DFT results

According to r²SCAN, RuLaP (No. 198) has a 3p orbital population per P atom (occupied states) of 3.5 and a mean energy of the filled phosphorus 3p states measured from the Fermi level of -3.90 eV.
At the r²SCAN level, Sn4AuCu2 (No. 166) shows a 3d orbital population per Cu atom (occupied states) of 9.7, a mean energy of the filled copper 3d states measured from the Fermi level of -3.64 eV, a 5d orbital population per Au atom (occupied states) of 9.6, a mean energy of the filled gold 5d states measured from the Fermi level of -5.27 eV, a 5s orbital population per Sn atom (occupied states) of 1.6 and a mean energy of the filled tin 5s states measured from the Fermi level of -7.21 eV.
At the r²SCAN level, LaMnNiGe2 (I-4m2) shows a 3d orbital population per Ni atom (occupied states) of 8.9, a mean energy of the filled nickel 3d states measured from the Fermi level of -1.79 eV, a 4s orbital population per Ge atom (occupied states) of 1.4, a mean energy of the filled germanium 4s states measured from the Fermi level of -9.01 eV, a 4p orbital population per Ge atom (occupied states) of 3.1 and a mean energy of the filled germanium 4p states measured from the Fermi level of -3.03 eV.
According to r²SCAN+rVV10, C24H28N4O14 (No. 1) has a 2p orbital population per C atom (occupied states) of 2.4, a carbon 2p band centre (filled states only, valence band top at zero) of -6.17 eV, a 1s orbital population per H atom (occupied states) of 0.5, a hydrogen 1s band centre (filled states only, valence band top at zero) of -7.06 eV, a 2p orbital population per O atom (occupied states) of 4.6 and an oxygen 2p band centre (filled states only, valence band top at zero) of -4.71 eV.
At the r²SCAN level, Ru2O3F3 (R-3) shows a 4d orbital population per Ru atom (occupied states) of 5.7, a ruthenium 4d band centre (filled states only, valence band top at zero) of -4.29 eV, a 2p orbital population per O atom (occupied states) of 4.6, an oxygen 2p band centre (filled states only, valence band top at zero) of -4.75 eV, a 2p orbital population per F atom (occupied states) of 5.6 and a fluorine 2p band centre (filled states only, valence band top at zero) of -5.17 eV.
At the r²SCAN level, CmTiO4 (No. 13) shows a Cm 6d orbital occupancy per atom of 1.3, a Cm 6d band centre vs. E_F (occupied states) of -3.28 eV, a Cm 5f orbital occupancy per atom of 6.9, a Cm 5f band centre vs. E_F (occupied states) of -1.54 eV, a 3d orbital population per Ti atom (occupied states) of 1.9 and a mean energy of the filled titanium 3d states measured from the Fermi level of -3.35 eV.
At the r²SCAN+rVV10 level, Nb2Te9 (P-1) shows a 4d orbital population per Nb atom (occupied states) of 4.4, a niobium 4d band centre (filled states only, valence band top at zero) of -2.20 eV, a 5s orbital population per Te atom (occupied states) of 1.9, a tellurium 5s band centre (filled states only, valence band top at zero) of -11.23 eV, a 5p orbital population per Te atom (occupied states) of 4.1 and a tellurium 5p band centre (filled states only, valence band top at zero) of -2.92 eV.
According to r²SCAN, Al2PbS4 (No. 66) has a 6s orbital population per Pb atom (occupied states) of 2.0, a lead 6s band centre (filled states only, valence band top at zero) of -6.48 eV, a 6p orbital population per Pb atom (occupied states) of 1.3, a 3p orbital population per Al atom (occupied states) of 1.6, a 3p orbital population per S atom (occupied states) of 4.7 and a sulfur 3p band centre (filled states only, valence band top at zero) of -1.86 eV.